Simulation summary

C3Si in Pmma, no. 51 (biaxial ε∥ = +3%, (001) plane) was studied in r2SCANh, where its mean atomic volume equals 8.3 Å3/atom.

LaLuCl2Br4 in C2 was studied in optB88-vdW, where its orientationally averaged effective hole mass (harmonic average) equals 1.481 m0.

Within r2SCAN, Co3MoSiGe3 in P1, no. 1 (7.5 GPa) is found to have a mean atomic volume of 12.4 Å3/atom.

Al6NiTi in C2/m, no. 12 (C2/m site ordering, fraction of unlike pairs = 83%) was studied in MACE-MPA-0 (machine-learned potential), where its mean atomic volume equals 14.9 Å3/atom.